Computed values

## stannite Cu2HgGeS4 (I-42m)
HSE06 with spin-orbit coupling where it matters, averaged at 300 K, over all directions results
average effective mass of holes with the HSE06 hybrid functional: 0.74 m0

## InAlP2 (I-42d)
HSE06 with spin-orbit coupling where it matters, averaged at 300 K, over all directions results
average effective mass of holes with the HSE06 hybrid functional: 0.66 m0

## AgGaSi3H2Cl3 (C2/m)
HSE06 with spin-orbit coupling where it matters, averaged at 300 K, over all directions results
average effective mass of holes with the HSE06 hybrid functional: 0.55 m0

## Be4TeS3 (Pmn21)
HSE06 with spin-orbit coupling where it matters, averaged at 300 K, over all directions results
average effective mass of holes with the HSE06 hybrid functional: 0.63 m0

## Zn2Be2Se3S (Pmn21), carriers: holes
HSE06 with spin-orbit coupling where it matters, averaged at 300 K, over all directions results
average effective mass of holes with the HSE06 hybrid functional: 0.59 m0

## Be7AlAsTe7 (Pmm2), carriers: holes
HSE06 with spin-orbit coupling where it matters, averaged at 300 K, over all directions results
average effective mass of holes with the HSE06 hybrid functional: 0.41 m0